Within SevenNet-0 (machine-learned potential), InGa2AlAs4 (space group R3m) is found to have a volume of 25.1 Å³/atom.